We ran vdW-DF-cx on YNi2Pt3 in #65 (remark: doubtful: it includes the strain energy of another functional's geometry) and found that its energy of mixing from YNi5 and YPt5 in the P6/mmm structure is -79.72 meV/atom.